Calculated properties

We ran PBEsol+D3(BJ)-ATM on rock-salt MgS in Fm-3m (at 2.5 GPa) and found that its mean clamped-ion dielectric constant is 5.548, its mean long-wavelength refractive index is 2.355 and its birefringence n∥ − n⊥ relative to the optic axis is 0.000. Experiment gives MgS (B1, Fm-3m) at ambient pressure a refractive index of 2.271 (at 589 nm). Experiment gives MgS (rock salt, Fm-3m) at ambient pressure an electronic permittivity of 5.1.
We ran r2SCAN+D3(BJ) on spinel tin nitride (remark: doubtful) and found that its mean clamped-ion dielectric constant is 7.281 and its mean long-wavelength refractive index is 2.698.